The (10-10) surface of Zr2InN [P63/mmc] (slab: large) was studied in DFT-r2SCAN, where its ΔE_ads(OH) at the r²SCAN level equals -1.93 eV.

The (001) face of Cu2RuY3 [P4/mmm, #123] was studied in DFT-r2SCAN, where its ΔE_ads(OH) at the r²SCAN level equals -2.08 eV, its r²SCAN ΔE_ads(Cl) equals -2.90 eV and its E_ads(Cl) − E_ads(OH) (r²SCAN) equals -0.821 eV.

The (001) surface of Pd5InSe2 [I4/mmm] was studied in DFT-r2SCAN, where its ΔE_ads(OH) at the r²SCAN level equals 1.68 eV, its ΔE_ads(OOH) at the r²SCAN level equals 4.96 eV and its r2SCAN adsorption energy difference (OH minus OOH) equals -3.271 eV.

Within DFT-r2SCAN, the (110) face of zinc-blende GaSb is found to have a ΔE_ads(OH) at the r²SCAN level of 0.22 eV.

Within DFT-r2SCAN, the (100) face of cubic perovskite BaNbO3 [Pm-3m, #221] (slab: large) is found to have a ΔE_ads(OH) at the r²SCAN level of -1.82 eV.